Computed values

Calculations on the reaction O-H* + Ru(tmm)(CO)3 → O-Ru(CO)3(tmm·H)* (Ru(tmm)(CO)3 = tricarbonyl(trimethylenemethane)ruthenium) at a full inhibitor layer of acetylacetone (enol) (bound by Hacac + OH* → C5H7O2* + H2O; 3.3 per nm²) on a-HfO2 with a surface OH coverage of 6.7 per nm² (surface cell area 1.19 nm², p = 10 Pa) with transition-state theory on ωB97M-V//r²SCAN+rVV10 (remark: not checked against measurements; a higher saddle may lie on the way; a surface atom is drawn up, over an unknown barrier; an unconfirmed saddle; one patch of a glass that a learned potential made; the product can fall back, so it assumes a further step that takes 1 s; with estimated vibrations) yield a log₁₀ of the net reaction rate per surface site (s⁻¹) at 150 °C, side reactions ignored of -41.9, a log₁₀ of the net reaction rate per surface site (s⁻¹) at 250 °C, side reactions ignored of -36.7 and a log₁₀ of the net reaction rate per surface site (s⁻¹) at 350 °C, side reactions ignored of -33.1.

Calculations on CH3CH2I_ads on ruthenium (0001) with optB88-vdW//rev-vdW-DF2 (remark: the same calculation in rev-vdW-DF2 missed its lab check on binding energies) yield a ΔG_ads (harmonic approximation, 200 °C, 10 Pa) of -0.19 eV, a ΔG_ads (harmonic approximation, 300 °C, 10 Pa) of 0.06 eV and a ΔG_ads (harmonic approximation, 400 °C, 10 Pa) of 0.30 eV.

With ωB97M-V without VV10//ωB97X-D3(BJ), we obtain for gaseous MnS (name: manganese monosulfide) (remark: not checked against measurements) an electronic contribution to the mean static polarizability of 10.1 Å^3.

With rev-vdW-DF2//r²SCAN+rVV10, we obtain for MeOH adsorbed on a free monolayer of MoS2, with one top S in 16 missing (coverage 0.72 per nm², intact) (remark: not checked against measurements) an adsorption energy (negative if bound) of -0.28 eV.

With DD-PBE0 on HSE06 geometries, we obtain for a substitutional Al impurity at the Si site paired with an O interstitial defect in beta-Si3N4 (charge 0, spin 1/2, about C1 symmetry, nucleus: Si with 4 N at 1.73 to 1.74 Å, 3.29 Å from the atom with the most spin) (remark: the isotropic part lacks core polarization) a ²⁹Si a_iso of 15.0 MHz and an A_dip(²⁹Si) (A∥ = A_iso + 2A_dip) of -0.52 MHz.

Calculations on interstitial O in a non-crystalline In-Ga-Zn mixed oxide (In:Ga:Zn = 1:3:6 by moles of metal) (at a site where it rests at charge 0 as a peroxide ion, with O bonded to Ga at 1.93 Å, Ga at 1.95 Å, and O bonded to Zn at 1.97 Å, Zn at 2.05 Å) with DFT-HSE06 (remark: a learned potential made the glass; not checked against measurements, and a related check on crystals missed; the RPA puts such levels lower in energy; one site in one model) yield an E_CBM - E(0/2-) of 1.21 eV.

Calculations on a substitutional Re impurity at the Zr site in monoclinic ZrO2 with DFT-r2SCAN (remark: the spin is unsure) yield a number of singly occupied orbitals in the +3 charge state of 0.0, a number of singly occupied orbitals in the +2 charge state of 1, a number of singly occupied orbitals in the +1 charge state of 2, a number of singly occupied orbitals in the 0 charge state of 3, a number of singly occupied orbitals in the -1 charge state of 2 and a Re site-projected magnetic moment inside the PAW augmentation sphere, defect charge +2 of 0.81 Bohr magnetons.

Calculations on the Ti_Cu-O_i pair in Cu in Fm-3m (1.81 Å pair in a 108-site cell, 3 host atoms common to both first shells, O–Cu coordination number 3) with PBEsol on rescaled r²SCAN geometries (remark: not checked against measurements) yield an E_b (positive if bound) of 1.038 eV.

Calculations on the aqueous conversion of [TaO(OH)3(H2O)2] and C2H5NO2 into [Ta(C2H4NO2)(OH)4] with elimination of 2 H2O (ligand, in any protonation state: acetohydroxamate) with ωB97M-V/C-PCM//B3LYP-D4 with no outer waters (remark: not checked against measurements, and ωB97M-V/SMD's mean absolute error on binding constants is 8.1 log units) yield a base-10 logarithm of the equilibrium constant at 25 °C of 11.7.

With DFT-r2SCAN, we obtain for an O atom (bonded to 2 In and 2 Zn; 2.68 Å from the defect) at an O vacancy holding two H (charge 0; as two H on metals; the missing O was bonded to 2 In and 1 Ga; nearest metals Ga at 1.8 Å, In at 2.1 Å, Zn at 3.0 Å, In at 3.2 Å and Zn at 3.4 Å) in amorphous multicomponent oxide with In, Ga and Zn cations in a mole ratio of 5:1:6 (remark: such values missed their lab check; a learned potential made the glass; includes a lasting rearrangement of the glass) an electric quadrupole coupling constant C_Q of the O-17 nucleus of -2.41 MHz and an asymmetry parameter η of the electric field gradient tensor of 0.57.

Calculations on gaseous Y(SH)3 (name: tris(sulfanyl)yttrium) with ωB97M-V//ωB97X-D3(BJ) yield an Y 4d character of the added electron's orbital in the geometry-optimised anion of 39 %, an Y 5s character of the added electron's orbital in the geometry-optimised anion of 36 %, an added-electron orbital character not attributable to occupied free-atom shells (geometry-optimized anion) of 18 % and a r_rms of the extra electron's orbital in the relaxed anion of 2.2 Å.

Calculations on the gas-phase dissociation Ta(NtBu)(NH2)3 → Ta(NH2)3 + NtBu with r²SCAN-D4//ωB97X-D3(BJ) (remark: not checked against measurements) yield an energy required to break the bond at T = 0 K of 6.14 eV.